Computed values

crystal	space group	case	method	remark	result	measured
KAsF6	R-3	-	optB88-vdW	-	formation energy per atom -2.54 eV/atom	-
tetragonal MgAs2	I4122	at a pressure of 4 GPa	mBEEF	-	volume 22.2 A^3/atom	-
cubic TaNb6Ag	Pm-3	-	MACE-MPA-0 (machine-learned potential)	-	incompressibility 150 GPa	-
monoclinic NaGaAs	C2/m	-	B3LYP	-	volume 24.4 A^3/atom	-
orthorhombic In2NAs	Pmc21	-	MACE-MPA-0 (machine-learned potential)	-	formation energy per atom -0.01 eV/atom	-
trigonal Ta2TiRh9	P-3m1	-	r2SCAN meta-GGA	-	lowest q = 0 optical phonon frequency ν_opt (minus sign if imaginary) 100.2 cm^-1	-
monoclinic Lu2TaNbSe8	C2	-	BEEF-vdW	-	theoretical band gap E_g 0.00 eV	-
orthorhombic Mo5W3	Cmmm	-	r2SCAN meta-GGA	-	electron-phonon resistivity at 300 K 6.3 uOhm cm	-
tetragonal Ba4SnP	P4/mmm	-	DFT (PBEsol)	-	(ρλ)_ab 38.73 10⁻¹⁶ Ω m²; product of resistivity and electron mean free path along the c direction 37.89 10⁻¹⁶ Ω m²; isotropic Poisson ratio (VRH) 0.327; aggregate compressional wave velocity V_P 2.869 km s⁻¹; S-wave velocity of the polycrystalline material 1.456 km s⁻¹; elastic-constant Debye temperature T_D 141.0 K	-
trigonal InGaPSb	P3m1	(0001)-plane biaxial strain: -3%	r2SCAN meta-GGA	-	DOS near E_F (about ±0.2 eV) 0.174 states/eV per atom; average electron speed at the Fermi level 3.827 10⁵ m/s; strain energy 18.14 meV atom⁻¹; average in-plane normal stress (+ tensile, − compressive) -3.486 GPa	-
tetragonal MnCuAl2	P4/mmm	-	PET-OMat-S (machine-learned potential)	doubtful: it relaxed to a cell whose proportions differ from the given one's by over 8%	formation energy per atom -0.26 eV/atom	-
2H-YCuO2	P63/mmc	at a pressure of 5 GPa	HSE06 hybrid DFT	-	theoretical band gap E_g 4.15 eV	YCuO2 (phase not stated) at ambient pressure: optical gap = 3.5 eV
rhombohedral AlBN2	R3m	-	DD-r²SCANH	-	theoretical band gap E_g 4.97 eV	-
monoclinic RbKTl2Cl4	P2/m	-	r²SCAN0	-	volume 33.5 A^3/atom	-
rhombohedral Au3SbSeTe3	R3m	-	MACE-MPA-0 (machine-learned potential)	-	volume 27.3 A^3/atom	-
Fe2PtPd	P4/mmm	-	SevenNet-0 (machine-learned potential)	without LO-TO splitting	highest-frequency Γ mode without LO–TO splitting 166 cm^-1	-